Computed values

According to PBEsol on r2SCAN+rVV10 geometries, SrZrO₃ (perovskite, 8 f.u.) with Mg-for-Zr substitution (×1) and O vacancy (×1) (minimum-energy configuration among those sampled, fully optimized, P1 symmetry, a ≤ b ≤ c in pseudocubic notation) (remark: this method missed its lab check) has an ε∞ along a of 4.49, a bb component of the electronic dielectric tensor of 4.48 and an ε∞ along c of 4.49.
According to PBEsol on r2SCAN+rVV10 geometries, NaTaO₃ perovskite ((111)-oriented film under 0% biaxial strain, space group P21/c, pseudocubic setting with a ≤ b ≤ c) (remark: this method missed its lab check; functionals give different space groups) has an ε∞ along a of 5.29, a bb component of the electronic dielectric tensor of 5.29 and an ε∞ along c of 5.28.
At the PBEsol level, Ruddlesden-Popper Sr4Ti3O10 with 2 Ca for Sr in 2 formula units (lowest arrangement found, stress-free, space group Pc, the ideal Ruddlesden-Popper cell's axes a ≤ b) (remark: the same calculation in PBEsol on the r2SCAN+rVV10 structure missed its lab check; the Ruddlesden-Popper cell can't hold tilts that may lower it) shows an ε∞ along a of 5.66, a bb component of the electronic dielectric tensor of 5.66 and an ε∞ along c of 5.49.
At the PBEsol on r2SCAN+rVV10 geometries level, rutile TiO₂ with 1 Ga_Ti and 1 Li_i per 16-f.u. cell (lowest-energy configuration found, relaxed to zero stress, space group Cm, parent rutile axes with a ≤ b) (remark: this method missed its lab check; the rutile cell can't hold a distortion that may lower it) shows an ε∞ along a of 6.67, a bb component of the electronic dielectric tensor of 6.67 and an ε∞ along c of 8.05.
At the PBEsol level, rock-salt CaO with 4 Ba for Ca in 16 formula units (one quasi-random cell, stress-free, space group P1, pseudocubic axes a ≤ b ≤ c) (remark: the same calculation in PBEsol on the r2SCAN+rVV10 structure missed its lab check) shows an ε∞ along a of 4.14, a bb component of the electronic dielectric tensor of 4.04 and an ε∞ along c of 4.04.
According to LDA, Y/P co-substituted anatase TiO₂ with 1 Y and 1 P on the Ti sublattice per 16 f.u. (lowest-energy configuration found, zero stress, space group Pm, axes of the ideal anatase cell with a ≤ b) (remark: the same calculation in PBEsol on the r2SCAN+rVV10 structure missed its lab check) has an ε∞ along a of 6.57, a bb component of the electronic dielectric tensor of 6.01 and an ε∞ along c of 5.59.